[HSE06] Ca9Si3Sb2 in Pnma, #62: theoretical bandgap energy = 0.85 eV